Calculations on the (11-20) surface of CaZnPH (R-3m) (6.0 Å film) with DFT (LDA) (remark: doubtful: it includes the strain energy of another functional's geometry) yield a surface energy γ of 1.03 J/m2.
Calculations on ordered Hf$_{0.5}$Ti$_{0.5}$Ni (010) (P2$_1$/m, no. 11) (film thickness 9.9 Å) with hybrid DFT (HSE06) (remark: doubtful: it includes the strain energy of another functional's geometry) yield a surface energy γ of 2.23 J/m2.
Calculations on the (10-10) surface of Ca2Pd6As3 (P-62m) (12.6 Å film) with HSEsol (remark: doubtful: it includes the strain energy of another functional's geometry) yield a surface energy γ of 0.96 J/m2.
With DFT (r2SCAN), we obtain for PbSnSe$_2$ (001) (P4/nmm, no. 129) (film thickness 12.1 Å) (remark: doubtful: it includes the strain energy of another functional's geometry) a surface energy γ of 0.18 J/m2.
With PET-OMat-S (machine-learned potential), we obtain for CuSn$_4$ (101) (P4/nbm, no. 125) (film thickness 8.6 Å) a surface energy γ of 0.40 J/m2.
Calculations on the (100) surface of Ag8As (I4/mmm) (4.3 Å film) with DFT (LDA) (remark: doubtful: it includes the strain energy of another functional's geometry) yield a surface energy γ of 1.47 J/m2.
Calculations on ZrAu (110) (P4/nmm, no. 129) (film thickness 12.4 Å) with DFT-PBEsol yield a surface energy γ of 1.59 J/m2.
With DFT-PBEsol, we obtain for BaPt$_2$Zn$_2$ (100) (I4/mmm, no. 139) (film thickness 6.5 Å) a surface energy γ of 1.00 J/m2.
With DFT (LDA), we obtain for NiCo$_2$Ge$_2$ (11-20) (P-6m2, no. 187) (film thickness 7.7 Å) (remark: not the ground state; doubtful: it includes the strain energy of another functional's geometry) a surface energy γ of 1.83 J/m2.
With DFT (r2SCAN), we obtain for ordered SrSe$_{0.8}$Te$_{0.2}$ (100) (I4/m, no. 87) (film thickness 14.9 Å) a surface energy γ of 0.55 J/m2.
With DFT (r2SCAN), we obtain for RhNiCu$_4$ (110) (P4/mmm, no. 123) (film thickness 3.6 Å) (remark: doubtful) a surface energy γ of 1.93 J/m2.
Calculations on Ca$_3$Ag$_2$Zn (101) (P4/mmm, no. 123) (film thickness 6.9 Å) with hybrid DFT (HSE06) (remark: doubtful: it includes the strain energy of another functional's geometry) yield a surface energy γ of 0.74 J/m2.